Computed values

Crystal	Symmetry	Case	Theory	Remark	Result	experiment
monoclinic Ca5SrS6	C2/m	(010) surface plane, 18.1 Å film	GGA-PBEsol	-	surface energy σ 1.03 J/m²	-
MgCd3Hg4Te8	Pm	Pb substituting for Hg (site 1 of 4), 1 in 8	HSE	-	substitution energy E_sub 0.39 eV	-
trigonal Hf9Mg2CaN3	P-3m1	-	r²SCAN	-	cell volume per atom 18.1 Å^3/atom	-
Fr3LuF6	I4/m	neutral F vacancy (6-fold site), 30-atom cell	r²SCAN	-	mean outward relaxation of the nearest neighbours around the defect 0.082 Å; maximum host-atom displacement Δr_max 0.082 Å	-
tetragonal Pt2Ta	I4/mmm	(001) surface plane, 8.4 Å film	HSEsol	doubtful: it includes the strain energy of another functional's geometry	surface energy σ 2.86 J/m²	-
tetragonal MgLiBN2	I-4m2	(100) surface plane, 3.8 Å film	revTPSS	-	theoretical lowest direct band-gap energy E_dir 2.973 eV	-
orthorhombic AlAg	Fmm2	Pb substituting for Ag (site 2 of 4), 1 in 12	PET-OMAD-S (machine-learned potential)	-	substitution energy E_sub 1.47 eV	-
trigonal Hf6CN2	P-31m	(11-20) surface plane, 5.6 Å film	HISS	-	theoretical energy gap 0.00 eV	-
tetragonal GaZn2La3	P4/mmm	-	r2SCAN+SOC	-	density of states within about 0.4 eV of the Fermi energy 0.868 states/eV per atom	-
orthorhombic Pt5RuTi2	Pbam	neutral Ti antisite on the Pt site (site 3 of 3), 32-atom cell, from the pure elements	HSE	doubtful: it includes the strain energy of another functional's geometry	ΔEf -0.54 eV	-
monoclinic Zn2Pb3S2Te3	Cm	neutral Pb antisite on the Te site (site 3 of 3), 30-atom cell	vdW-DF-cx	-	theoretical largest energy gap near the Fermi level 0.428 eV; theoretical energy gap between occupied and unoccupied states 0.428 eV	-
tetragonal cadmium(II) oxide	I4/mcm	(101) surface plane, 8.0 Å film	r²SCAN	-	theoretical lowest direct band-gap energy E_dir 1.094 eV	bulk CdO (rock salt, Fm-3m): smallest direct gap = 2.3 eV